Compound  Symmetry  System  Functional  Work function [eV]
MoRu  Pm-3m  (110) surface, 11.0 Å film  r²SCAN+D3(BJ)-ATM  4.76
MnPd$_{2}$Li(110) slab  Fm$\bar{3}$m, #225  4.3 Å film  r²SCAN  4.09